First-principles data

Mg3MnI8 (space group R-3m, no. 166) by r2SCAN+U+rVV10 → mean Mg Bader volume 6.5 Å^3, mean Mn Bader volume 13.6 Å^3, mean I Bader volume 47.1 Å^3